ordered Mg<sub>0.125</sub>Zn<sub>0.875</sub>Se in F-43m, H interstitial, an ordered alloy | hybrid DFT (HSE06) | H–Se nearest-neighbour bond length for charge +1 1.48 angstrom | H–Zn nearest-neighbour bond length for charge -1 1.69 angstrom